Compound; Symmetry; Case; Theory; Remark; Result
PbSnSeTe; No. 166; tellurium-site sulfur (STe) (next to 6 Sn), 1 in 8; HSE06; doubtful: it includes the strain energy of another functional's geometry; substitution energy 0.00 eV
TaMo8; I4/mmm; -; v2-sregTM; -; density of states within about 0.4 eV of the Fermi energy 0.579 states/eV per atom
Pt-Al compound Pt2Al3; No. 164; platinum-site gallium (GaPt), 1 in 18; HSE06; -; density of states within about 0.4 eV of the Fermi energy 0.126 states/eV per atom
Al6As5Sb; C222; neutral Al interstitial, 24-atom cell, from the pure elements; PBEsol; -; E_f 2.70 eV
Hf4TaSSe9; P1; neutral Se vacancy (site 8 of 9), 30-atom cell; r2SCAN+D3(BJ); -; "average outward displacement of the defect's nearest neighbors 0.413 angstrom; max. displacement of host atoms 0.512 angstrom"
Cd4Se3Te; No. 160; selenium-site phosphorus (PSe) (site 3 of 3), 1 in 12; MACE-MPA-0 (machine-learned potential); -; substitution energy 1.31 eV
NbV4Fe5; P4/mmm; -; PET-OMat-S (machine-learned potential); -; bulk modulus K 206 GPa
Ga7Te10 (gallium telluride); No. 155; gallium-site silver (AgGa) (site 1 of 3), 1 in 14; AK13; -; "total spin magnetic moment of the cell 0.002 μB; maximum local spin moment 0.142 μB"
Mo-Co-Ni compound MoCo3Ni4; No. 139; (100)-oriented surface, 3.5 Å film; HSE06; doubtful: it includes the strain energy of another functional's geometry; surface energy γ 2.01 J/m^2
ScMoB2; Amm2; (010) surface, 9.7 Å film; r2SCAN; -; surface energy γ 3.23 J/m^2
Fr3KBr2Cl2; No. 65; -; MS0; -; enthalpy of mixing ΔH_mix from the Cmmm end members Fr3KBr4 and Fr3KCl4 1.551 meV/atom
Rb2NiS2 (rubidium nickel sulfide); No. 71; sulfur-site arsenic (AsS), 6.25% As; HSE06; -; "cell parameter a 3.472 angstrom; lattice parameter b 7.376 angstrom; lattice constant c 9.902 angstrom; mean dopant–neighbour distance over the 2 closest atoms 2.286 angstrom; ΔV_atom/V_atom 1.086 %"